Simulation summary

NaLi2BaYCd2Sb4 (P21/m)
functional: r2SCAN meta-GGA
volume per atom: 27.6 Å³ per atom

Ni2TiMg3 (Fd-3m)
functional: r²SCAN, from the Fermi surface
mean plasma energy ħω_p: 2.65 eV